[r2SCAN+rVV10 with HSE06 band edges] Sr2CaP2 in Ibam, Ca vacancy (remark: further charges may be stable): E_ZPL (electron capture, initial charge +2) = 1.38 eV, lattice relaxation energy for electron capture by the +2 charge state = 0.41 eV, emission peak energy for radiative electron capture in charge state +2 = 0.97 eV, 300 K emission peak width (FWHM) for capture of a CBM electron by the +2 charge state = 0.35 eV